DFT results

We ran LAK on r2SCAN geometries on an O atom (bonded to 2 In and 1 Ga; 3.75 Å from the defect) at an O vacancy holding one H (charge -1; as H on metal; the missing O was bonded to 3 In; nearest metals In at 1.6 Å, In at 1.9 Å, In at 2.1 Å, Zn at 3.0 Å and Zn at 3.3 Å) in amorphous InGaZnO4 with a low mass density of 4.75 g cm⁻³ (remark: such values missed their lab check; a learned potential made the glass; it may ionize in a larger cell; metals trap two of the electrons, and in HSE06 such forms are almost never as stable as charge +1) and found that its quadrupole coupling C_Q of ¹⁷O is -3.72 MHz.